ilmenite CdSnO3 (space group R-3), calcium atom occupying a tin lattice site (Ca_Sn), 1 in 8 / TASK / total spin moment ms of the cell 2 μ_B / largest atomic spin magnetic moment 0.177 μ_B
CaMg2Cu2 (space group Cmc2_1), (010) slab, 9.0 Å film / DFT (r2SCAN) (remark: doubtful) / mean density of states in a window of roughly ±0.2 eV centred on EF 0.510 states/eV per atom
Mo2SSe2Te (space group Cm), bismuth atom occupying a tellurium lattice site (Bi_Te) (site 2 of 2), 1 in 4 / r²SCAN+D3(BJ) / unit-cell edge length a 27.29 Å / cell parameter along the b axis 3.308 Å / cell parameter along the c axis 5.757 Å / average of the 3 shortest interatomic distances from the doping site 2.859 Å / volume change per atom 0.118 %
MgCdZn2Te4 (space group Pm), neutral vacant zinc site (Va_Zn) (site 1 of 2), 32-atom cell / DD-r²SCANH / calculated largest spacing between adjacent energy levels near the Fermi level 1.862 eV / largest atomic spin magnetic moment 0.180 μ_B
TiPtTe4 (space group P-3m1), aluminum atom occupying a platinum lattice site (Al_Pt), 1 in 4 / DFT (r2SCAN) / mean density of states in a window of roughly ±0.4 eV centred on EF 0.426 states/eV per atom
Sr2Ag2Ge (space group C2/c) / DFT-PBEsol / mean density of states in a window of roughly ±0.2 eV centred on EF 0.261 states/eV per atom
InGaAlP3 (space group Cc), (010) slab, 11.9 Å film / r²SCAN+D3(BJ) / IP 5.5 eV
Cu3AsS4 (space group P-43m), bismuth atom occupying an arsenic lattice site (Bi_As), 1 in 4 / DFT (r2SCAN) / mean density of states in a window of roughly ±0.4 eV centred on EF 0.425 states/eV per atom
Mo3VTe8 (space group Pmm2) / PBEsol+DMFT / max. long-lived d moment (PM state) 0.581 μ_B / largest equal-time local magnetic moment of any d shell 1.970 μ_B
CoNi3B2 (space group Fmm2) / DFT-PBEsol / mean density of states in a window of roughly ±0.4 eV centred on EF 0.781 states/eV per atom / degree of spin polarisation around EF -14.93 % / largest atomic spin magnetic moment 0.538 μ_B
PdV2S2Se4 (space group C2/m), neutral Se vacancy (3-fold site), 27-atom cell, from the pure elements / PET-OMat-S (machine-learned potential) (remark: doubtful: it includes the strain energy of another functional's geometry) / ΔEf 1.3 eV
LaMn2Al2C (space group P4/mmm), neutral vacant lanthanum site (Va_La), 24-atom cell, from the pure elements / DFT (r2SCAN) (remark: doubtful: the cell may not be fully relaxed) / ΔEf 2.7 eV
B2NP (space group P-4m2), neutral P-on-N antisite, 64-atom cell, from the pure elements / hybrid DFT (HSE06) / ΔEf 1.2 eV
MgGa2Se4 (space group P-42m) / SevenNet-0 (machine-learned potential) / mean atomic volume 26 Å³/atom
YIr2P2, (100) thin film, about 8 Å thick (on the ordered crystal's own axes), with Rh for the outermost Ir / DFT-PBEsol / average nearest-neighbor distance ⟨dNN⟩ 2.443 Å / distance between the outermost atomic planes 6.598 Å / shortest interatomic distance between a substituted site and the remainder of the film 2.270 Å
Hf4CN (space group I4_1md) / PET-OMat-S (machine-learned potential) / mean atomic volume 16 Å³/atom